{"compound": "gas-phase dissociative electron attachment e⁻ + WOCl4(SMe2) → WCl4(SMe2) + O⁻", "method": "r2SCAN-D4//ωB97X-D3(BJ)", "remark": "not checked against measurements", "thermochemical threshold energy at 0 K [eV]": 4.50}
{"compound": "Al(CH3)2F(ads) → Al(CH3)2(ads) + F(ads) on the Rh(211) surface", "method": "optB88-vdW//rev-vdW-DF2", "remark": "the same calculation in rev-vdW-DF2 missed its lab check; the barrier may be far too high, as the path may not begin at the reactant's lowest pose", "activation barrier from the adsorbed reactant [eV]": 1.28, "energy of the transition state relative to the gas-phase reactant [eV]": -1.00}